formula	space group	functional	λ (r2SCAN, electron doping of 0.1 e/atom)	Allen-Dynes logarithmic average frequency ω_ln for n-type doping of 0.1 carriers per atom, calculated with r2SCAN [meV]	superconducting T_c from an anisotropic r2SCAN calculation with 0.1 extra electrons/atom [K]	SC transition temperature (r2SCAN, electron-doped, 0.1 e⁻/atom) [K]
4H-tin(IV) sulfide	-	r²SCAN	0.89	18.7	12.8	12.8
orthorhombic Sr2Si	Pnma	r²SCAN	0.44	9.5	0.8	0.7